Simulation summary

compound  case  functional  remark  result
GaN  Ir at the Ga position, charge +2, atom: N with 1 Ir at 1.93 Å and 3 Ga at 2.02 Å, 1.9 Å from the defect  PBEsol ΔSCF on r2SCAN geometries  such values missed their lab check; less sure, as charge may have moved towards the hole  core-level N 1s binding-energy shift (relative to the perfect crystal) 1.64 eV
fluorinated monoclinic HfO2(-111) with a surface F density of 18.3 × 10¹⁴ cm⁻²  N atom (bonded to 2 H and N, and to Hf of the surface; donating an H bond to F; one of 2 alike) of intact adsorbed N2H4, 0.76 nm⁻² coverage  r2SCAN ΔSCF on r2SCAN+rVV10 geometries  not checked against measurements; the surface is metastable, as it has a lower form; a bond of the surface opens  core-level N 1s binding-energy shift (relative to N bonded to 2 H and N in gaseous N2H4) 1.86 eV; initial-state part of the N 1s shift (relative to N bonded to 2 H and N in gaseous N2H4) 3.73 eV; final-state (screening) part of the N 1s shift (relative to N bonded to 2 H and N in gaseous N2H4) -1.87 eV